formula	space group	system	method	remark	result
zircon-type HfSiO4	-	arsenic-on-silicon substitution	DFT-r2SCAN	-	Bader charge of the As atom in charge state +1 2.90 e; Bader charge of the As atom in charge state -1 1.82 e
P21/c phase of HfO2	-	epitaxially strained to the (111) plane of the polar phase at -1% biaxial strain, in its own lowest-energy orientation	DFT-r2SCAN	not checked against measurements; the monoclinic phase is strongly distorted	smallest of the three pseudocubic lattice parameters 5.047 Å; intermediate pseudocubic lattice parameter 5.162 Å; pseudocubic long-axis length 5.382 Å
amorphous TiO2 film surface with an areal OH density of 4.1/nm²	-	reaction Ru(EtCp)(NC4H4) → RuC11H13N(H)* (in which the surface's O-H bond parts, with what it took from the surface in brackets; Ru(EtCp)(NC4H4) = (ethylcyclopentadienyl)(pyrrolyl)ruthenium), at a gas pressure of 10 Pa, in a 1.46 nm² simulation cell	transition-state theory on rev-vdW-DF2//r2SCAN+rVV10	this method missed its lab check on sticking probabilities; no saddle was found; one patch of a glass that a learned potential made; the product can fall back, so it assumes a further step that takes 1 s	lg(r_net / s⁻¹) per site, competing pathways excluded, T = 150 °C 1.2; lg(r_net / s⁻¹) per site, competing pathways excluded, T = 250 °C -0.1; lg(r_net / s⁻¹) per site, competing pathways excluded, T = 350 °C -2.5; lg(r_net / s⁻¹) per site, competing pathways excluded, T = 450 °C -4.2
a-In–Ga–Zn–O with cation ratio In:Ga:Zn = 4:2:3	-	hydroxyl's O at an O vacancy holding two H (charge +2)	DFT-r2SCAN	such values missed their lab check; a learned potential made the glass	absolute value of C_Q(¹⁷O), averaged over 6 sites 5.18 MHz; ¹⁷O C_Q magnitude (min of 6 sites) 2.47 MHz; maximum magnitude of the ¹⁷O quadrupolar coupling constant C_Q over 6 sites 6.63 MHz; standard deviation (1σ) of the magnitude of the ¹⁷O quadrupolar coupling constant C_Q over 6 sites 1.58 MHz
bare ruthenium(0001)	-	reaction [C2H5O]* + Hf(OtBu)4 → OtBu* + [C2H5O]Hf(OtBu)3 (Hf(OtBu)4 = tetrakis(tert-butoxo)hafnium) at a full inhibitor layer of ethanol (bound by EtOH → C2H5O* + ½ H2; 5.7 per nm²), less one molecule per cell,, in-plane cell area 1.57 nm²	r2SCAN+rVV10	an unconfirmed saddle	Bader net atomic charge of the reacting Ru at the saddle point 0.14 e; Bader net atomic charge of the reacting Hf at the saddle point 2.67 e
reaction of Al(N(CH3)2)3* with TiBr4* to form Al(N(CH3)2)3Br* and TiBr3* on Al-terminated Al3Ti(110)	-	-	harmonic transition-state theory on r2SCAN+rVV10//rev-vdW-DF2	the same calculation in rev-vdW-DF2 missed its lab check on barriers; may include the slab's own magnetism; the program warned about an electronic state	common logarithm of the rate constant of the forward reaction in s⁻¹ per site, at 200 °C and unit coverages 0.3; common logarithm of the rate constant of the forward reaction in s⁻¹ per site, at 300 °C and unit coverages 2.5; common logarithm of the rate constant of the forward reaction in s⁻¹ per site, at 400 °C and unit coverages 4.2; base-10 logarithm of the per-site reverse rate constant in s⁻¹ at 300 °C and unit coverages 7.1
diamond-cubic Ge	-	substitutional cadmium atom	DFT-r2SCAN	this charge state isn't settled	Bader charge of the Cd atom in charge state 0 0.15 e
wurtzite GaN	P63mc	Fe on Ga's site next to a vacancy of N, charge 0, spin 2, about Cs symmetry, nucleus: Ga with 4 N at 1.91 to 1.96 Å, 3.21 Å from the atom with the most spin, mean of 2 alike	DFT-HSE06	the isotropic part lacks core polarization	A_iso(⁶⁹Ga) 4.66 MHz; Ga-69 dipolar hyperfine constant A_dip (A∥ = A_iso + 2A_dip) 0.70 MHz
amorphous InGaZnO4 of low density (5.24 g/cm³)	-	24 Ga atoms, defect-free, quenched sample 4	LAK on r2SCAN geometries	such values missed their lab check; a learned potential made the glass	mean absolute ⁷¹Ga quadrupolar coupling constant C_Q over all sites 15.9 MHz; ⁷¹Ga QCC C_Q (mean magnitude over the 22 atoms with oxygen coordination number 4) 15.9 MHz
unfunctionalized Cu2O(111)	-	ordered monolayer of the sulfonic acid C8H18O3S (R-SO3H → RSO3* + H*, R = octyl, H* on a surface anion), 3.23 × 10¹⁴ molecules/cm², 1 per cell	BEEF-vdW on rev-vdW-DF2 geometries	this kind of calculation missed its lab check; such changes were mostly too negative; a non-stoichiometric surface may be more stable; includes a rearrangement of the surface	coating-induced vacuum level shift without band bending -0.66 eV
gas-phase dissociative electron attachment e⁻ + Se(NH2)(NEtMe) → Se(NH2) + NEtMe⁻	-	-	CCSD(T)//ωB97X-D3(BJ)	not checked against measurements	thermodynamic energy threshold E_thr at 0 K 1.40 eV
beta-Si3N4	-	boron-on-silicon substitution neighboring a missing nitrogen atom, charge 0, on the N site with 3 Si at 1.73 Å, atom: Si with 3 N at 1.75 to 1.76 Å, 1.6 Å from the defect	r2SCAN ΔSCF	such values missed their lab check; the frozen core may make Si's shifts 10 to 20% too large	change in silicon 2p binding energy from its perfect-crystal value -0.38 eV; initial-state term of ΔE_B(Si 2p) (defective minus perfect crystal) 0.11 eV; core-hole screening component of the silicon 2p XPS chemical shift vs. the defect-free crystal -0.49 eV